Calculated properties

| compound | space group | system | functional | remark | result |
|---|---|---|---|---|---|
| oxidative addition Co(CO)3(g) + CH4(g) → CoH(CH3)(CO)3(g) | - | - | r²SCAN-D4//ωB97X-D3(BJ) | the same calculation in ωB97M-V missed its lab check on activation energies | enthalpy of activation at 298 K (doublet pathway, from separated reactants) 64.2 kJ/mol |
| vacuum-separated Hf0.5Zr0.5O2 (110) slab containing 8 cation layers and constructed from the monoclinic structure (space group P21/c) | - | Hf and Zr in alternate planes, with 3 HF taken up on each face per 38 Å² cell | r²SCAN+rVV10 | not checked against measurements; sensitive to the arrangement of H | effective coordination number in cation layer 7, counted from the surface with the higher vacuum level 6.8; effective coordination number in cation layer 8, counted from the surface with the higher vacuum level 6.4 |
| vacuum-separated HfO2 (-111) slab containing 5 cation layers and constructed from the monoclinic structure (space group P21/c) | - | with 4 × (O replaced by NH) on each face per 44 Å² cell | one-shot HSE06 on r²SCAN+rVV10 orbitals and geometries | not checked against measurements; sensitive to the arrangement of H; the k-mesh can miss a band edge | mean electron affinity χ of the two faces, referenced to the bulk conduction band minimum -0.12 eV |
| low-density a-InGaZnO4 (ρ = 5.24 g/cm³) | - | O atom (bonded to 2 In and 1 Ga; 2.94 Å from the defect) at an O vacancy with one H 2.3 Å away (charge +1; as H on metal; the missing O was bonded to 1 In, 1 Ga and 1 Zn; the metals nearest to the vacant site are In at 2.1 Å, Zn at 2.4 Å, Ga at 3.3 Å, In at 3.5 Å and Zn at 3.7 Å) | DFT-r2SCAN | not checked against measurements; a learned potential made the glass; includes a lasting rearrangement of the glass; without the cell's charged background, about 0.2 eV higher per unit of positive charge; with the core hole its sign may differ | O 1s XPS binding energy shift (initial-state approximation) referenced to the mean of all O sites in the defect-free film 0.25 eV; initial-state O 1s core-level shift (CLS) from the same atom's binding energy in the pristine structure -0.09 eV |
| Si (silicon) | - | substitutional carbon dopant adjacent to iron at an interstitial site, net spin 3 μB at charge +1 and 2 μB at charge 0, in a metastable form at charge +1 | HISS | the pair isn't bound at some charges; such values missed their lab check | structural relaxation energy of the q = +1 state from the atomic positions of the q = 0 state 0.13 eV; dimensionless Huang–Rhys coupling constant S for the defect relaxing in charge state +1 from its charge 0 geometry 4.7; ħΩ (charge +1, +1/0 configuration coordinate) 28 meV; structural relaxation energy of the q = 0 state from the atomic positions of the q = +1 state 0.13 eV; dimensionless Huang–Rhys coupling constant S for the defect relaxing in charge state 0 from its charge +1 geometry 4.5; ħΩ (charge 0, +1/0 configuration coordinate) 29 meV |
| gaseous CdH2 | - | name: cadmium dihydride | binary-encounter-Bethe (BEB) theory on Hartree-Fock orbitals with an ωB97M-V threshold | this method missed its lab check | peak value of the total electron ionisation cross-section Q_ion 5.10 Å² |
| Pt substituting for Ru in amorphous Ru37Ta37N26 | - | mean over sites | PBEsol on r²SCAN geometries | not checked against measurements; a learned potential made the glass; only 1 site gave a value; sites were chosen for an easy hop of the host's atom | binding energy with an adjacent ruthenium vacancy, positive when binding is favorable 0.11 eV; Q − Q_self for the vacancy hop, with Ru as the self-diffusing atom (barrier difference less binding) -0.53 eV |
| β-Si3N4 | P63/m | C on Si's site next to Hf on Si's site, charge -3, spin 1/2, about C1 symmetry, nucleus: Si with 4 N at 1.77 to 1.91 Å and 1 C at 1.93 Å, 1.93 Å from the atom with the most spin | DFT-HSE06 | - | Voronoi atomic spin population ρ 0.012 electrons; N_s↑ − N_s↓ in the atom's PAW sphere -0.002 electrons; p-projected spin magnetization within the atom's PAW sphere -0.004 electrons; atomic d spin population ρ_d (PAW sphere) 0.006 electrons |
| cubic diamond (carbon) | - | substitutional hafnium dopant, charge +1, spin 1/2, about Cs symmetry, nucleus: C with 4 C at 1.51 to 1.55 Å, 2.22 Å from the atom with the most spin, mean of 2 alike | DFT-HSE06 | - | ¹³C hyperfine A-tensor eigenvalue closest to zero 21.8 MHz; ¹³C hyperfine tensor eigenvalue with the second-largest absolute value 21.9 MHz; principal ¹³C hyperfine coupling constant of largest magnitude 36.0 MHz; part of the ¹³C hyperfine constant a_iso due to core-electron spin polarization -4.39 MHz |
| BN in the cubic F-43m structure with 1.56% of the N atoms replaced by O (1.3×10²¹ cm⁻³) | - | periodic array of neutral dopants, at the undoped r2SCAN lattice | DFT-r2SCAN | the same calculation in HSE06 missed its lab check | relative shift in the optical (conductivity) effective mass caused by the spin–orbit interaction (undoped host, rigid-band model, matched electron concentration) 0.0 % |
| aqueous oxidation of the Ge-Ge bond of GeH-Ge at a corner of a ten-atom cage cut from germanium and capped with H, as on a (111) face (a cluster model of germanium) by HO2⁻ | - | 3 further explicit waters, etchant at 1 mol/L, multistep oxidation | ωB97M-V/SMD//B3LYP-D4 | this method missed its lab check | free energy of the pre-reaction complex with respect to the isolated reactants at 25 °C 16.5 kJ/mol; ΔG (separated reactants → intermediate, bond uncleaved, T = 25 °C) 103.2 kJ/mol; Gibbs energy at 25 °C of the second activated complex (formation of Ge–O, scission of Ge–Ge and O–O, transfer of hydrogen) taking the separated reactants as zero 117.7 kJ/mol; relative free energy of the product complex (PC) at 25 °C, with the sum of the isolated reactants set to zero -294.3 kJ/mol |
| (V_O + 2H) defect near the interface of orthorhombic Hf0.5Zr0.5O2(100) on an amorphous SiO2 layer | - | 3.0 Å into the orthorhombic Hf0.5Zr0.5O2 from interface 1 | DFT-HSE06 | one site in one model; the passivant doesn't stay bonded at the defect; a nearby site is lower; a lower state of another sort isn't counted; its depth differs with its charge; this method missed its lab check | trap level E_t(+4/+2) referenced to E_V of orthorhombic Hf0.5Zr0.5O2 2.85 eV |
| an extra W atom in porous organosilicate glass (SiCOH) with two methyl groups to three Si | - | charge +1, mean over cells' lowest sites | DFT-r2SCAN | the glass is a bond-switching model | q_Bader(W) 1.70 e; total magnetic moment 1.7 μB |
| HfO2 on Si(001) with an interfacial SiO2 layer | - | O vacancy (charge 0; 2.6 Å into the amorphous SiO2 from the SiO2/HfO2 interface nearest the channel's lower face; nearest its centre are Si at 1.4 Å, Hf at 2.0 Å and O at 2.6 Å) in a stack | PBEsol on HSE06 geometries | atoms' shifts narrowly missed their lab check; one small model of the interface | defect-induced Si 2p BE shift in the initial-state approximation (one atom, 3.8 Å from the defect center) 0.00 eV; defect-induced O 1s BE shift in the initial-state approximation (one atom, 4.1 Å from the defect center) 0.22 eV |
| Pt diffusion along the coincidence interface of Cu(111) with Ti-terminated TiN(111) | - | matched at 4:3 surface cells, rotated by 30°, TiN strained by -2.4% and -2.4% | DFT-r2SCAN | this method missed its lab check; an idealized interface | migration energy of the Pt–vacancy pair on Cu sites along [-101] 0.85 eV; migration energy of the Pt–vacancy pair on Cu sites along [1-21] 0.85 eV |
| amorphous indium zinc oxide with an atomic In:Zn ratio of 1:3 | - | In atom (bonded to 5 O; 3.80 Å from the defect) at interstitial H (charge -1; as H on metal; nearest metals Zn at 1.7 Å, In at 1.9 Å, Zn at 2.2 Å, In at 2.5 Å and Zn at 2.9 Å) | HSE06 on r²SCAN geometries | such values missed their lab check, which had only other elements; a learned potential made the glass; usually not the lowest form at this charge | ¹¹⁵In quadrupolar coupling constant C_Q 261 MHz |